DFT results

ordered Ba0.5Sr0.25Ca0.25TiO3 (I4mm) / PBEsol (remark: doubtful: the cell and its end members may not have kept one structure) / enthalpy of mixing ΔH_mix from the P4mm end members BaSrTi2O6 and BaCaTi2O6: 0.657 meV/atom